With DFT (PBEsol), we obtain for the Pt3Au(110) surface (P4/mmm) (5.9 Å thick film) a surface energy γ of 1.99 J/m².
Calculations on the Nb4NiAs(101) surface (P4/mcc) (3.9 Å thick film) with PBEsol+DMFT yield a highest long-lived on-site d-electron moment in the paramagnetic (PM) phase of 0.139 Bohr magnetons, a maximum equal-time d-shell moment of 1.769 Bohr magnetons and a ratio of the quasiparticle effective mass to the band mass of 1.175.
With DD-r²SCANH, we obtain for a neutral selenium vacancy in KAu2PSe4 (I222) (32-atom simulation cell) a computed largest spacing between adjacent energy levels near the Fermi level of 2.207 eV and a computed ε(lowest unoccupied) − ε(highest occupied) of 2.207 eV.
With hybrid DFT (HSE06), we obtain for a (100)-cut slab of Mg4PdAl (thickness ≈ 10 Å, Cd substituted for the outermost Mg) a vacuum work function of 4.09 eV.
With DFT (LDA), we obtain for the (100) surface of Cs2TiClBr5 (I4mm) (7.5 Å film) a valence band maximum below the vacuum level of 6.63 eV.
Calculations on the H2MnOCl2(100) surface (Pnma) (4.4 Å thick film) with PBEsol+DMFT yield a highest long-lived on-site d-electron moment in the paramagnetic (PM) phase of 4.882 Bohr magnetons and a maximum equal-time d-shell moment of 4.894 Bohr magnetons.
Calculations on a neutral arsenic-on-antimony antisite (site 1 of 4) in ordered GaAs0.125Sb0.875 (Amm2) (32-atom simulation cell) with r²SCAN+rVV10 yield a computed largest spacing between adjacent energy levels near the Fermi level of 0.254 eV and a computed ε(lowest unoccupied) − ε(highest occupied) of 0.254 eV.
With DFT (PBEsol), we obtain for a neutral zinc-on-titanium antisite (site 3 of 3) in Ti5Ru4Zn (P4/mmm) (40-atom simulation cell) an electronic DOS in a window of about ±0.4 eV centered on the Fermi energy of 0.402 states/eV per atom.
Calculations on rhombohedral perovskite LaGaO3 with DD-RSH-CAM yield a computed largest spacing between adjacent energy levels near the Fermi level of 6.748 eV and a computed ε(lowest unoccupied) − ε(highest occupied) of 6.748 eV. In experiments on LaGaO3 (orthorhombic perovskite, Pnma), the band gap is 4.4 eV.
Calculations on the Rb2NiH4(100) surface (I4/mmm) (11.7 Å thick film) with hybrid DFT (HSE06) yield a computed band gap of 2.84 eV.
Calculations on the Ba2InO3Cl(100) surface (P4/nmm) (4.2 Å thick film) with vdW-DF (remark: doubtful: it includes the strain energy of another functional's geometry) yield a surface energy γ of 0.70 J/m².
Calculations on a neutral scandium-on-platinum antisite in Sc4IrPt2Zn (R-3m) (32-atom simulation cell) with DFT (r2SCAN) yield an electronic DOS in a window of about ±0.4 eV centered on the Fermi energy of 0.602 states/eV per atom.